First-principles data

* a 3-atom Re cluster on monolayer MoS2, unreacted with the surface: r²SCAN+rVV10 (remark: this method missed its lab check; rests on an intact structure that is metastable against reacting with the surface) energy difference between heaped or upright and flat-lying structures (former minus latter) -0.93 eV
* monoclinic HfO2 (space group P21/c), Al on Hf's site next to S on O's site, charge 0, spin 1/2, on the O site with 3 Hf at a mean 2.08 Å, about C1 symmetry, nucleus: Hf with 6 O at 2.04 to 2.24 Å and 1 S at 2.71 Å, 2.71 Å from the atom with the most spin: r²SCAN on HSE06 geometries (remark: this charge is never the stable one) integrated spin magnetization in the atom's Voronoi volume 0.058 electrons
* GaN, nearest-neighbor Mn_Ga–Be_Ga pair, charge +1, spin 1, about Cs symmetry, nucleus: N with 1 Mn at 1.83 Å and 3 Ga at 2.02 to 2.04 Å, 1.83 Å from the atom with the most spin, mean of 2 alike: HSE a_iso(¹⁴N) -3.33 MHz, ¹⁴N dipolar HFCC A_dip (A∥ = A_iso + 2A_dip) -2.39 MHz, quadrupolar coupling constant C_Q for nitrogen-14 1.24 MHz, EFG asymmetry (V_xx − V_yy)/V_zz 0.22, integrated spin magnetization in the atom's Voronoi volume -0.064 electrons, l = 0 projected spin population in the atom's PAW sphere -0.004 electrons
* Si(100)-(2×1):Cl surface (one Cl per dimer atom) after substitution of F for Cl at 0.8 sites/nm², recoil ejection of SiF from the surface, T = 0 K, supercell area 1.18 nm², outward normal recoil of the whole SiF species, with its Si atom 1.95 Å deeper than the topmost atom and 3 Si–Si bonds to the surface: PBEsol on r²SCAN geometries (remark: the same calculation in r2SCAN missed its lab check on differences between elements' cohesive energies) energy cost of removing a neutral SiF group with both fragment and surface held rigid 6.17 eV
* ordered Ga0.875Al0.125As (space group F-43m, #216), Se_As, ordered alloy, 16e, first shell 1 Al and 3 Ga at 2.45 Å on average, optimal growth conditions for the defect, Δμ_Se = -1.45 eV, Δμ_As = -0.9 eV (elemental reference): r²SCAN with HSE06 band edges (remark: not checked against measurements) formation energy at the VBM for charge state +1 -0.35 eV, defect formation enthalpy with the Fermi energy at midgap 0.39 eV
* Si–N scission in SiCN by F⁻(aq) with NH4⁺(aq) (cluster model: Si(CH3)2(NH2)-NHSiH3), associative mechanism, 3 additional explicit waters, preformed etchant complex at 1 mol/L: PBE0-D3(BJ)/SMD//B3LYP-D4 (remark: this method missed its lab check) ΔG of the reactant complex vs. separated reactants (25 °C) 12.7 kJ mol⁻¹, Gibbs free energy of the first transition state (Si-F bond formation and H transfer) relative to the separated reactants at 25 °C 63.0 kJ mol⁻¹, G_rel of the intermediate (adduct, 25 °C, separated reactants as reference) 40.7 kJ mol⁻¹, G_rel of the product complex (25 °C, reference: infinitely separated reactants) -16.6 kJ mol⁻¹
* amorphous Ru24Mo36N40, melt-quenched, atoms at rest: r²SCAN + Kubo-Greenwood on PBEsol geometries (remark: this method missed its lab check on glasses; a learned potential made the glass) ρ(T → 0) 203 uOhm cm
* a-InZnO (In:Zn = 5:1), O atom (bonded to 4 In; 3.62 Å from the defect) at interstitial H (charge -1; as H on metal; nearest metals Zn at 1.8 Å, In at 2.0 Å, In at 3.3 Å, In at 3.3 Å and In at 3.4 Å): r²SCAN (remark: such values missed their lab check; a learned potential made the glass; usually not the lowest form at this charge) ¹⁷O NMR quadrupolar coupling parameter C_Q 2.98 MHz, electric-field-gradient (EFG) asymmetry η 0.79